First-principles data

Q: What does vdW-DF-cx give for Cu1 Zn6 (#225)?
A: The calculated electronic band gap is 0.00 eV.

Q: What does r2SCAN+SOC give for Y2AgC (R-3m)?
A: The E_form is -0.37 eV atom⁻¹.